When a neutral H interstitial in ScAl (R-3m) (under +4.5% of biaxial strain in the (111) plane, 32-atom cell) is calculated with DFT (PBEsol), the density of states within about 0.4 eV of the Fermi level is 0.630 states/eV per atom.
When In replacing Cd in Pt2CdZn (P4/mmm) (1 in every 8 substituted) is calculated with DFT (PBEsol), the density of states within about 0.4 eV of the Fermi level is 0.229 states/eV per atom.
We ran r2SCAN meta-GGA on a neutral Ta-site vacancy in TiTaSi4 (F222) (48-atom supercell) and found that its density of states within about 0.4 eV of the Fermi level is 0.290 states/eV per atom.
We ran DFT-LDA on ZrCuSi2 (P4/nmm) (remark: doubtful) and found that its density of states within about 0.4 eV of the Fermi level is 0.343 states/eV per atom.
We ran DFT-LDA on NiAl (R-3m) and found that its density of states within about 0.4 eV of the Fermi level is 0.410 states/eV per atom.
When a neutral Si-on-C antisite in CSi5 (P-6m2) (36-atom cell) is calculated with WC, the density of states within about 0.4 eV of the Fermi level is 0.127 states/eV per atom.
When C replacing N (next to 6 Hf) in Hf3ZrN4 (Pm-3m) (25% C doping) is calculated with optB88-vdW (remark: doubtful), the density of states within about 0.4 eV of the Fermi level is 0.273 states/eV per atom.
We ran revPBE on Sr (Im-3m) and found that its density of states within about 0.4 eV of the Fermi level is 1.081 states/eV per atom, its shear modulus (Hill average) is 11.77 GPa, its Young's modulus (Hill average) is 29.08 GPa, its elastic constant C11 is 26.34 GPa, its elastic constant C12 is 14.31 GPa and its elastic constant C44 is 18.39 GPa. Experimentally, Sr (Fm-3m) has a shear modulus of 6.03 GPa. Experimentally, Sr (fcc, Fm-3m) has a Young's modulus of 16 GPa.
We ran PW91 on Si2GeC (P-4m2) and found that its density of states within about 0.4 eV of the Fermi level is 0.180 states/eV per atom.
When Hf4Zr2TiIrSi8 (Pm) is calculated with r2SCAN meta-GGA, the density of states within about 0.4 eV of the Fermi level is 0.380 states/eV per atom and the energy of mixing from Hf4Ti3IrSi8 and Hf4Zr3IrSi8 in the Pm structure is 8.467 meV/atom.
When a neutral S-site vacancy (6-fold site) in a sheet of LiTa2S4 (28-atom supercell) is calculated with RPBE, the density of states within about 0.4 eV of the Fermi level is 0.379 states/eV per atom.
When Au replacing Pt in PtPd2NiSi2 (P-4m2) (1 in every 4 substituted) is calculated with DFT (PBE), the density of states within about 0.4 eV of the Fermi level is 0.455 states/eV per atom.
We ran r2SCAN meta-GGA on Sn3SiGe4 (P-43m) and found that its density of states within about 0.4 eV of the Fermi level is 0.028 states/eV per atom.
We ran DFT (PBE) on InGa3PSb3 (Cm) and found that its density of states within about 0.4 eV of the Fermi level is 0.068 states/eV per atom.
When SrHg2Si2 (Imm2) (under -1.2% of biaxial strain in the (001) plane (on the ordered crystal's own axes)) is calculated with DFT (PBEsol), the density of states within about 0.4 eV of the Fermi level is 0.294 states/eV per atom.
When Co3Pt2Cu3 (P4mm) is calculated with r2SCAN meta-GGA, the density of states within about 0.4 eV of the Fermi level is 0.644 states/eV per atom, the spin polarisation near the Fermi level is -60.16 % and the largest spin moment on one atom is 2.053 μB.
When PtPdGe2 (P21) is calculated with DFT (PBEsol), the density of states within about 0.4 eV of the Fermi level is 0.327 states/eV per atom.
We ran DFT (PBEsol) on Ag3Bi (Pm-3m) (remark: doubtful) and found that its density of states within about 0.4 eV of the Fermi level is 0.309 states/eV per atom.
We ran DFT (PBE) on neutral C on the N site in Hf2CN (P-3m1) (36-atom supercell) and found that its density of states within about 0.4 eV of the Fermi level is 0.299 states/eV per atom.
We ran DFT (PBEsol) on a neutral Si-site vacancy (next to 3 Ge and 1 Sn) in SnGeSi (P3m1) (24-atom supercell) and found that its density of states within about 0.4 eV of the Fermi level is 0.232 states/eV per atom.
We ran DFT (PBEsol) on HfVSi2Ge2 (F222) and found that its density of states within about 0.4 eV of the Fermi level is 0.351 states/eV per atom and its energy of mixing from VSiGe and HfSiGe in the F222 structure is 54.76 meV/atom.
When Au replacing Cu (next to 2 Al, 4 Co and 8 Cu) in CoCu2Al (P4mm) (1 in every 16 substituted) is calculated with DFT (PBEsol), the density of states within about 0.4 eV of the Fermi level is 0.566 states/eV per atom, the spin polarisation near the Fermi level is -3.87 %, the net spin moment of the cell is 1.974 μB and the largest spin moment on one atom is 0.273 μB.
When Al replacing Sn in Au2ZnSnTe4 (I-42m) (1 in every 4 substituted) is calculated with optB88-vdW, the density of states within about 0.4 eV of the Fermi level is 0.261 states/eV per atom.
We ran PW91 on Ta2N (P-3m1) and found that its density of states within about 0.4 eV of the Fermi level is 0.400 states/eV per atom.
When a neutral B interstitial in SnGe (P-3m1) (36-atom supercell) is calculated with r2SCAN meta-GGA, the density of states within about 0.4 eV of the Fermi level is 0.423 states/eV per atom.
When Cd replacing Na in NaPd3O4 (Pm-3n) (1 in every 4 substituted) is calculated with RPBE (remark: doubtful), the density of states within about 0.4 eV of the Fermi level is 0.395 states/eV per atom.
We ran rev-vdW-DF2 on Ta substituting for W (site 3 of 4) in W4S3Te5 (Pm) (12.5% Ta) and found that its density of states within about 0.4 eV of the Fermi level is 0.344 states/eV per atom.
When a neutral N vacancy (next to 4 In and 2 Y) in YIn3N4 (Pm-3m) (32-atom cell) is calculated with DFT (PBEsol), the density of states within about 0.4 eV of the Fermi level is 0.142 states/eV per atom.
We ran LDA (VWN) on AgCuAl2 (P2/m) (at a (001) biaxial strain of +2.4%, indices referred to the ordered structure's axes) and found that its density of states within about 0.4 eV of the Fermi level is 0.327 states/eV per atom.
When Al replacing Si in Co2ZrSi2 (I4/mmm) (1 in every 10 substituted) is calculated with DFT (PBEsol), the density of states within about 0.4 eV of the Fermi level is 0.576 states/eV per atom.
When neutral Sn on the Ge site in Si2GeSn (P3m1) (36-atom supercell) is calculated with r2SCAN meta-GGA, the density of states within about 0.4 eV of the Fermi level is 0.043 states/eV per atom.
We ran r2SCAN+D3(BJ) on Bi substituting for Mo in MoRe3S4Te4 (R3m) (1 in 4) and found that its density of states within about 0.4 eV of the Fermi level is 0.283 states/eV per atom.